{"formula": "MnN2H4SO4", "sg": "Pccn", "xc": "r²SCAN", "density [g/cm³]": 2.67, "energy above competing phases [meV/atom]": 117, "cohesive energy [eV/atom]": 4.00}
{"formula": "In2PdGeTe5", "sg": "P1", "xc": "r²SCAN+rVV10", "density [g/cm³]": 6.43, "energy above competing phases [meV/atom]": 78, "cohesive energy [eV/atom]": 3.21, "states at Fermi level [per eV per atom]": 0.23}
{"formula": "iron monosulfide", "sg": "Cmc21", "xc": "r²SCAN+rVV10", "density [g/cm³]": 4.93, "energy above competing phases [meV/atom]": 24, "cohesive energy [eV/atom]": 4.51, "experiment": "FeS (NiAs type, P63/mmc): cohesive energy 4.14 eV per atom; FeS (α, P-62c): density 4.74 g/cm³"}
{"formula": "Cu2CoGeAs3", "sg": "P-1", "xc": "r²SCAN+rVV10", "density [g/cm³]": 7.36, "energy above competing phases [meV/atom]": 96, "cohesive energy [eV/atom]": 3.86, "states at Fermi level [per eV per atom]": 0.17}
{"formula": "CdI2-type titanium(IV) telluride", "xc": "r²SCAN+rVV10", "density [g/cm³]": 6.14, "cohesive energy [eV/atom]": 4.14, "states at Fermi level [per eV per atom]": 0.416, "experiment": "density 6.24 g/cm³, cohesive energy 3.84 eV per atom (heats of formation)"}
{"formula": "Y4FeAs4O", "sg": "R-3m", "xc": "r²SCAN+rVV10", "density [g/cm³]": 5.69, "energy above competing phases [meV/atom]": 82, "cohesive energy [eV/atom]": 5.55, "states at Fermi level [per eV per atom]": 0.16}
{"formula": "ZrWTe4", "sg": "P-1", "xc": "r²SCAN+rVV10", "density [g/cm³]": 7.66, "energy above competing phases [meV/atom]": 40, "cohesive energy [eV/atom]": 4.61, "states at Fermi level [per eV per atom]": 0.32}
{"formula": "GeV2O6", "sg": "P42/mnm", "xc": "r²SCAN", "density [g/cm³]": 5.19, "energy above competing phases [meV/atom]": 17, "cohesive energy [eV/atom]": 5.71}
{"formula": "Sn6Zn4Ta5Ti4Ge2", "sg": "P4/mbm", "xc": "r²SCAN", "density [g/cm³]": 9.57, "cohesive energy [eV/atom]": 4.50, "states at Fermi level [per eV per atom]": 0.463}
{"formula": "CrMnOF2", "sg": "P1", "xc": "r²SCAN+U", "density [g/cm³]": 4.13, "energy above competing phases [meV/atom]": 101}
{"formula": "Ti9Mo3Al4", "sg": "Pmm2", "xc": "r²SCAN", "density [g/cm³]": 5.31, "energy above competing phases [meV/atom]": 7, "cohesive energy [eV/atom]": 4.93, "states at Fermi level [per eV per atom]": 0.85}
{"formula": "Co2Nb2BaAs4", "sg": "P-6m2", "xc": "r²SCAN", "density [g/cm³]": 6.51, "energy above competing phases [meV/atom]": 150, "cohesive energy [eV/atom]": 4.53, "states at Fermi level [per eV per atom]": 0.45}
{"formula": "La2Sr3Sb4", "sg": "P41212", "xc": "r²SCAN", "density [g/cm³]": 5.39, "cohesive energy [eV/atom]": 3.93}
{"formula": "Pt3Fe13", "sg": "Amm2", "xc": "r²SCAN", "density [g/cm³]": 10.76, "energy above competing phases [meV/atom]": 33, "cohesive energy [eV/atom]": 4.99, "states at Fermi level [per eV per atom]": 0.53}
{"formula": "Sr3(AsO4)2", "sg": "R-3m", "xc": "r²SCAN", "density [g/cm³]": 4.96, "energy above competing phases [meV/atom]": -162, "cohesive energy [eV/atom]": 5.12}
{"formula": "Al8Fe4Zr", "sg": "I4/mmm", "xc": "r²SCAN", "density [g/cm³]": 4.81, "energy above competing phases [meV/atom]": -30, "cohesive energy [eV/atom]": 4.46, "states at Fermi level [per eV per atom]": 0.42}
{"formula": "CrY6Ge", "sg": "C2/m", "xc": "r²SCAN", "density [g/cm³]": 4.70, "energy above competing phases [meV/atom]": 82, "cohesive energy [eV/atom]": 4.24, "states at Fermi level [per eV per atom]": 0.72}
{"formula": "nickelic oxide", "sg": "Fdd2", "xc": "r²SCAN+U", "density [g/cm³]": 6.18, "energy above competing phases [meV/atom]": 166, "states at Fermi level [per eV per atom]": 0.12, "experiment": "Ni2O3 (phase not stated): density 4.83 g/cm³"}
{"formula": "RhZrTe4", "sg": "P21/m", "xc": "r²SCAN+rVV10", "density [g/cm³]": 6.97, "energy above competing phases [meV/atom]": 121, "cohesive energy [eV/atom]": 4.28, "states at Fermi level [per eV per atom]": 0.43}
{"formula": "Sn5Fe3La2", "sg": "C2/m", "xc": "r²SCAN", "density [g/cm³]": 7.58, "energy above competing phases [meV/atom]": 185, "cohesive energy [eV/atom]": 4.08, "states at Fermi level [per eV per atom]": 0.43}
{"formula": "SnMgYLuO6", "sg": "Pc", "xc": "r²SCAN", "density [g/cm³]": 7.09, "energy above competing phases [meV/atom]": 41, "cohesive energy [eV/atom]": 6.13}
{"formula": "cadmium germanium nitride", "sg": "P41212", "xc": "r²SCAN+rVV10", "density [g/cm³]": 6.62, "energy above competing phases [meV/atom]": 49, "cohesive energy [eV/atom]": 3.86}
{"formula": "Sb2SiSe7", "sg": "P1", "xc": "r²SCAN+rVV10", "density [g/cm³]": 4.75, "energy above competing phases [meV/atom]": 30, "cohesive energy [eV/atom]": 3.20}
{"formula": "Sn3AlMn8Nb4", "sg": "Pm-3m", "xc": "r²SCAN+rVV10", "density [g/cm³]": 7.72, "energy above competing phases [meV/atom]": 0, "cohesive energy [eV/atom]": 4.48, "states at Fermi level [per eV per atom]": 0.48}
{"formula": "Al3AgO5", "sg": "P-6m2", "xc": "r²SCAN", "density [g/cm³]": 5.10, "energy above competing phases [meV/atom]": 120, "cohesive energy [eV/atom]": 5.78}
{"formula": "lanthanum copper oxide", "sg": "Cmce", "xc": "r²SCAN+U", "density [g/cm³]": 7.03, "energy above competing phases [meV/atom]": 22, "experiment": "density 7.03 g/cm³ (single crystal, annealed in N2)"}
{"formula": "FeMn2Nb3C", "sg": "Fd-3m", "xc": "r²SCAN", "density [g/cm³]": 7.86, "cohesive energy [eV/atom]": 5.67, "states at Fermi level [per eV per atom]": 0.59}
{"formula": "ZrCr2ZnSe6", "sg": "Imma", "xc": "r²SCAN+rVV10", "density [g/cm³]": 5.48, "energy above competing phases [meV/atom]": 33, "cohesive energy [eV/atom]": 4.18}
{"formula": "ScFe2CaN3", "sg": "P21/m", "xc": "r²SCAN", "density [g/cm³]": 4.67, "energy above competing phases [meV/atom]": 133, "cohesive energy [eV/atom]": 5.15}
{"formula": "Cu13Sb10", "sg": "P-3", "case": "non-spin-polarized", "xc": "r²SCAN+rVV10", "density [g/cm³]": 7.38, "cohesive energy [eV/atom]": 3.50, "states at Fermi level [per eV per atom]": 0.27}
{"formula": "ScCoCu2O5", "sg": "Cc", "xc": "r²SCAN+U", "density [g/cm³]": 5.11, "energy above competing phases [meV/atom]": 114}
{"formula": "V3AsSe3", "sg": "Cm", "xc": "r²SCAN+rVV10", "density [g/cm³]": 5.98, "cohesive energy [eV/atom]": 4.59, "states at Fermi level [per eV per atom]": 0.259}